Computed values

Calculations on the (110) surface of Nb2Ti3C5 (C2/m) (8.7 Å film) with LDA yield a work function Φ of 3.6 eV.
With PBEsol, we obtain for the (110) surface of tetragonal Ti3NbFe2 (P4/mmm, tetragonal) (8.3 Å thick) a work function Φ of 4.4 eV.
With TM, we obtain for the (100) surface of orthorhombic CrRu2 (Pnma, orthorhombic) (7.7 Å thick) a work function Φ of 4.5 eV.
Calculations on a neutral Co monovacancy (VCo) in a sheet of CoAlCl6 (32-site supercell) with r2SCAN yield a work function Φ of 7.6 eV.
Calculations on the (100) surface of tetragonal ZrTa2N (P4/nmm, tetragonal) (8.2 Å thick) with HSE06 yield a work function Φ of 3.4 eV.
Calculations on the (111) surface of cubic IrRh3 (Pm-3m, cubic) (10.9 Å thick) with LDA yield a work function Φ of 5.6 eV.
With HSE06, we obtain for the (110) surface of tetragonal Zr3Fe2Ir (P4/mmm, tetragonal) (6.8 Å thick) (remark: doubtful) a work function Φ of 4.0 eV.
With PBEsol, we obtain for the (010) surface of orthorhombic V5Si (Cmmm, orthorhombic) (12.2 Å thick) a work function Φ of 5.1 eV.
With HSE06, we obtain for the (11-20) surface of Hf3ZrBi2As2 (P3m1) (7.8 Å film) a work function Φ of 4.1 eV.
With mBEEF, we obtain for the (110) surface of tetragonal HfTiTaPd (P4mm, tetragonal) (6.8 Å thick) a work function Φ of 4.2 eV.
Calculations on the (100) surface of monoclinic Co8Pt3 (C2/m, monoclinic) (11.7 Å thick) with r2SCAN yield a work function Φ of 4.5 eV.
Calculations on the (11-20) surface of hexagonal Ti2In (P63/mmc, hexagonal) (9.4 Å thick) with MGGAC yield a work function Φ of 4.6 eV.